1. Al1 C1 V2 [P63/mmc], interstitial N diffusion, highest saddle point for diffusion in the (001) plane, N coordinated by 2 Al and 1 V: r2SCAN lower vibrational energy ħω of N perpendicular to the migration path (host atoms fixed) 67 meV, vibrational quantum of N for the higher of two modes orthogonal to the reaction coordinate (rigid host) 87 meV
2. fluorinated wurtzite ZnO(10-10) with 11.9 F/nm², ligand transfer F* + SiF3Cl → Cl* + SiF4, which hands Cl to a top Zn atom (originally bonded to 4 F and 1 O), 1.34 nm^2 surface supercell: ωB97M-V//r²SCAN+rVV10 (remark: not checked against measurements; the surface is metastable, as it has a lower form) adsorption energy of the reactant in the initial state, negative when bound -0.43 eV, reaction energy from the separated reactants to the separated products, in the surface's lowest form found -1.12 eV
3. dissociation of adsorbed OH into adsorbed H and O on Si-terminated Mo3Si(110) precovered with 17.7 Si per nm², cell cross-section 1.35 nm^2: harmonic transition-state theory on rev-vdW-DF2 (remark: this method missed its lab check on clean surfaces' barriers; the search may have missed a lower arrangement of the layer; the barrier may be too low, as DFT didn't follow the whole path) log10 of the forward rate constant in s⁻¹ at 200 °C 4.8, log10 of the forward rate constant in s⁻¹ at 300 °C 6.2, log10 of the forward rate constant in s⁻¹ at 400 °C 7.1
4. amorphous SiO2 with 4.1 OH per nm², reaction (O)2SiH(NMe2)* + H2O → (O)2SiH(OH)* + HNMe2 (co-reactant's ligand exchange; following O-H* + SiH(NMe2)3 → O-SiH(NMe2)2* + HNMe2 and then O-H* + O-SiH(NMe2)2* → (O)2SiH(NMe2)* + HNMe2; the grafted Si is bonded to two O of the surface), 1.45 nm² cell: r²SCAN+rVV10 (remark: one patch of a glass that a learned potential made) TS bond length of the new H-N bond 1.25 Å, TS bond length of the new Si-O bond 2.22 Å, saddle-point distance R(O···H) of the bond broken in the reaction 1.26 Å, saddle-point distance R(Si···N) of the bond broken in the reaction 1.81 Å, transition-state ν_imag (lower bound) 965 1/cm
5. alpha-Al2O3 [R-3c], C on O's site next to Hf on Al's site, charge 0, C1 symmetry: PBEsol at r²SCAN's lattice mean separation of the defect's carbon atom from 2 neighbouring aluminum atoms 1.915 Å
6. amorphous Al2SiO5 network, reaction Si-O + H2 → Si-H + H-O of one molecule with one Si-O bond, TS, typical Si–O bond of 1.62 Å, attacked Si: 5 O, leaving O: 1 Si, 2 Al at 93°, 132° to the bond: r²SCAN+rVV10 (remark: a learned potential made the glass; other bonds change too; the attacked bond doesn't fully break) d(Si–O) between the attacked and leaving atoms 1.74 Å, d(Si–H) between the attacked atom and the attacking atom from the molecule 2.49 Å, distance of the transferred hydrogen from the incoming molecule's attacking hydrogen 1.30 Å, d(O_leaving–H_transferred) 1.04 Å
7. shorted metal-ferroelectric-metal structure of Pca2_1 Hf0.5Zr0.5O2(001) with Mo(110) as top and bottom electrodes, monodomain ferroelectric 10 cation layers thick, bcc Mo strained to be commensurate with it, ordered cation sublattice, sharp interfaces, zero of polarization at cubic fluorite: r²SCAN+rVV10 (remark: not checked against measurements) out-of-plane electric field E_film (negative if opposed to the polarization P) -0.5 MV/cm
8. pristine (0001) facet of hexagonal-phase La2O3, I atom (in H2ISi; bonded to Si, and to La of the surface) of reacted SiH2I2 (split into H2ISi (on La and O) and I (on La)), coverage = 0.83/nm2: r²SCAN on r²SCAN+rVV10 geometries (remark: other products may be lower; a little less sure, as it converged slowly) QTAIM charge of I in the presence of the core hole, including the hole's charge 0.11 e, ΔN_Bader of the adsorbate (core-hole state minus ground state, overestimates charge transfer) 0.16
9. wz-CdSe (P6_3mc) with 2.78% Al substitution on the Cd sublattice, 4.9×10²⁰ cm⁻³, ordered neutral dopants, r2SCAN+rVV10 lattice parameters of the pristine host, spin-orbit coupling neglected: r2SCAN (remark: the same calculation in HSE06 missed its lab check) calculated bandgap shift upon doping, measured between the host-like band edges -0.023 eV
10. interstitial O in the subsurface of Al/Rh-terminated RhAl(110), O areal density 1.3 nm⁻², energetically preferred site in the top 2.15 Å of the solid: rev-vdW-DF2 maximum atomic displacement d_max in the host 0.79 Å, deformation energy E_def of the host lattice 2.01 eV
11. wurtzite GaN with Mg on 25% of the cation sites and Sn on 25% of the cation sites, stress-free, one quasi-random Ga24Mg12Sn12N48 cell, lowest unconstrained path found for polarization reversal in 48 formula units: r²SCAN+rVV10 (remark: not checked against measurements) ferroelectric switching barrier 93.2 meV per formula unit
12. hydrolytic cleavage of the Si–O bond in aqueous Si(OH)3-OH, neat H₂O, associative path, 2 added explicit H₂O: r²SCAN-D4/SMD//B3LYP-D4 (remark: this method missed its lab check) Gibbs free energy of the reactant complex relative to the separated reactants at 25 °C 7.4 kJ/mol, Gibbs free energy of the intermediate (adduct) relative to the separated reactants at 25 °C 82.4 kJ/mol, G_rel of the product complex (25 °C, reference: infinitely separated reactants) 6.0 kJ/mol
13. hydrogenated a-SiCN containing 21 atom % H (Si46N32C26H28 supercell), reaction Si-H + H2 → Si-H + H2 of one molecule with one Si-H bond, for cleavage of one typical Si–H bond of length 1.49 Å, Si center bound to 1 H, 1 N and 2 C, departing H bound to 1 Si: r²SCAN on r²SCAN+rVV10 geometries (remark: the same calculation in r2SCAN+rVV10 missed its lab check on reaction energies; the glass is a bond-switching model; this glass's gap and easiest reactions may be those of defects; an exchange, so it measures only a rearrangement of the glass) reaction energy E_rxn (w.r.t. the isolated molecule and bare glass, by-product outgassed, negative if downhill) 0.00 eV
14. loss of one H atom from adsorbed CH3OH to the Mo(321) surface, leaving CH3O* and H*, at a fluorine precoverage of 10.8 atoms per nm², cell cross-section 1.11 nm^2: RPBE//rev-vdW-DF2 (remark: not checked against measurements) ΔE_rxn (species adsorbed separately) -0.47 eV
15. 4H-SiC [P63mc], F-on-C substitution next to a vanadium-on-Si substitution, 4H polytype, charge +2, spin 1, on the hexagonal site of C and the quasi-cubic site of Si, about C1 symmetry, nucleus: C with 3 Si at 1.86 to 1.87 Å and 1 V at 2.03 Å, 2.03 Å from the atom with the most spin: r²SCAN on HSE06 geometries (remark: in a test radical the isotropic part was over 25% off the all-electron value) isotropic ¹³C hyperfine coupling constant -13.0 MHz, dipolar part of the ¹³C hyperfine interaction, (A∥ − A_iso)/2 -0.46 MHz
16. V_Si near the interface of Si0.5Ge0.5 grown pseudomorphically on Si(001), 2.1 Å from interface 1 on the Si0.5Ge0.5 side, at a site with 1 Ge and 3 Si nearest neighbours: HSE06 (remark: one site in one model; this method missed its lab check) E(-1/-2) − E_V, with E_V of Si 1.17 eV, E_CBM(Si) − ε(-1/-2) -0.05 eV
17. Mn_W+O_Se complex, two substituents on neighbouring sites, in isolated free-standing monolayer 2H-WSe2: r²SCAN+rVV10 with spin–orbit coupling (remark: such values missed their lab check) (-1/-2) charge transition level above the VBM 1.91 eV, (-1/-2) charge transition level below the CBM -0.50 eV, position of the -1/-2 defect transition level relative to E_vac -3.18 eV
18. thermal ALD of Rh on Rh(100) from [RhCl(CO)2]2, then O3, doses: 10 Pa for 2 s then 100 Pa for 10 s, with 5 s purges: a mean-field microkinetic model on rev-vdW-DF2 (worse than guessing on published processes) (remark: this model missed its lab check; the model has no sink for the precursor's carbon, so any that stays limits growth; saturation is unsure, as dense layers rebuild the surface; by-products leave only because the model's crowding weakens their binding; self-limited growth) net Rh GPC at 200 °C 10 atoms/nm²
19. ordered Hf0.5Zr0.5O2 [Pc], La-on-Hf substitution next to an O vacancy, ordered alloy, ground-state structure in each charge state: DD-r²SCAN (remark: the supercell may bias an open shell's anisotropy; not checked against measurements) lowest principal elastic dipole moment at charge 0 (positive sign: defect expands the lattice) 10.6 eV, second-largest principal component of the elastic dipole tensor for charge state 0 (positive if the defect expands the lattice) 13.1 eV, maximum eigenvalue of the elastic dipole tensor P_ij for q = 0 (positive = expansive) 15.2 eV
20. interstitial H in amorphous In-Al oxide (In:Al = 2:1): HSE06 (remark: a learned potential made the glass; not checked against measurements; some of its traps are shallow in r2SCAN, and may ionise in a larger cell) SD over sites of E(OH beside 2 trapped e⁻) − E(hydride) at q = -1 0.45 eV
21. thermal ALD of NiSi on Ni/Si-terminated NiSi(111) from Ni(EtCp)2, then SiH3Cl, doses: 10 Pa for 2 s then 100 Pa for 10 s, with 5 s purges: a mean-field microkinetic model on RPBE//rev-vdW-DF2 (worse than guessing on published processes) (remark: this model missed its lab check; growth from the precursor alone may be false; the model has no sink for the precursor's carbon, so any that stays limits growth; no growth of NiSi; that may be false, as this functional puts deposition too far uphill) net Ni GPC at 100 °C 0.00 atoms/nm², net Si GPC at 100 °C 0.00 atoms/nm², net Ni GPC at 200 °C 0.00 atoms/nm², net Si GPC at 200 °C 0.00 atoms/nm², net Ni GPC at 300 °C 0.00 atoms/nm², net Si GPC at 300 °C 0.00 atoms/nm²
22. adsorbed CH4 on fluorinated bixbyite-phase In2O3(111) with an F density of 10.1 nm⁻², 0.56 intact molecules per nm²: HSE06-D3//r²SCAN+rVV10 (remark: not checked against measurements; one of several forms of this termination) adsorption energy (negative if bound) -0.27 eV
23. the reaction Ni(CH2CHCH2)2* → Ni(CH2CHCH2)* + CH2CHCH2* on Ni-terminated δ-Ni2Si(100) (axes b < a < c) precovered with 5.7 Cl per nm², 1.05 nm² cell: r²SCAN+rVV10//rev-vdW-DF2 (remark: the same calculation in rev-vdW-DF2 missed its lab check on clean surfaces' barriers; the saddle has no imaginary mode on a rigid slab; close to its periodic image, so may depend on the cell's size; it binds differently on the clean surface) change in transition-state energy from the clean surface, with both energies relative to the gas 1.52 eV
24. monoclinic HfO2 [P21/c], W-on-Hf substitution next to an O vacancy, charge +2, spin 1, on the O site with 3 Hf at a mean 2.08 Å, about C1 symmetry, nucleus: O with 1 W at 2.02 Å and 3 Hf at 2.19 to 2.32 Å, 2.02 Å from the atom with the most spin: r²SCAN on HSE06 geometries (remark: in a test radical the isotropic part was over 25% off the all-electron value) ¹⁷O A_iso -7.86 MHz, anisotropic part b of the ¹⁷O hyperfine interaction (A∥ = a_iso + 2b) 2.69 MHz